First-principles data

Task: estimate the HSE result for LaAsO4 (#141).
Answer: density 5.144 g/cm³, mean distance to the nearest neighbour 1.816 Å, lattice constant a 7.403 Å, lattice constant c 6.547 Å and mean distance from the As site to its 4 nearest neighbours 1.687 Å

Task: estimate the rev-vdW-DF2 result for NbTeSe4 (#15).
Answer: volume 25 Å³ per atom